DFT results

Crystal; Symmetry; Theory; Result
AlInMn2Ti4(100) surface; #115; DFT-r2SCAN; surface energy σ 1.81 J/m²
V5SiO12; P2/m; r2SCAN+U; magnetic moment per atom 0.00 μB per atom